Cd4 Se4 Te1 Zn1 (space group Cm), V_Se⁰ (site 2 of 4), 30-atom host supercell, chemical potentials taken from the elemental phases by DFT-PBEsol → formation energy 2.61 eV
Cu1 Pd1 Pt2 Sc4 (space group R3̄m), Pd_Pt⁰, simulation box of 32 atoms by HSEsol → density of states within about 0.4 eV of the Fermi level 0.475 states/eV per atom
Hf2 Se1 Te3 (space group P3̄m1), Hfᵢ⁰, 36-atom host supercell, chemical potentials taken from the elemental phases by HSE06+D3(BJ) (remark: doubtful: it includes the strain energy of another functional's geometry) → formation energy -0.54 eV
Ca6 Se8 Zr1 (space group Fm3̄m), Zr_Ca⁰, simulation box of 30 atoms by DFT (LDA) (remark: doubtful) → net spin moment of the cell 0.184 μB, largest spin moment on one atom 0.137 μB
Co1 Ir1 W2 (space group P4/mmm) by DFT (r2SCAN) → density of states within about 0.4 eV of the Fermi level 0.521 states/eV per atom
In2Al5P3As4 (space group R3m), Te substituting for P (next to 4 Al), 1 in 9 by r²SCAN+D3(BJ)-ATM → substitution energy 1.57 eV
Ga2 Ge4 La3(110) surface (space group C2/m), 12.0 Å thick film by HISS (remark: doubtful: it includes the strain energy of another functional's geometry) → surface energy 0.75 J/m²
Ni1 Sn4(100) surface (space group P4/nbm), 12.5 Å thick film by hybrid DFT (HSE06) → calculated band gap 0.00 eV
As2 Cd1 La2 O2 Zn1 (space group P4̄m2), V_La⁰, simulation box of 32 atoms by DFT (r2SCAN) → mean outward shift of the defect site's first shell of neighbours 0.256 Å, largest shift of a host atom 0.258 Å
Au1 Ni5 (space group Cmmm) by AM05 → calculated band gap 0.00 eV
Ag4 Ga3 In1 La2 (space group P4̄m2), Si_In, 1-in-4 replacement by DFT (r2SCAN) → substitution energy 0.23 eV
Ba1 Sr4 Zn1 (space group P4/mmm), Ga_Zn, 1-in-4 replacement by DFT (r2SCAN) → lattice constant a 4.059 Å, lattice constant c 17.52 Å, mean distance from the doped site to its 8 nearest neighbours 3.391 Å, change in volume per atom 0.036 %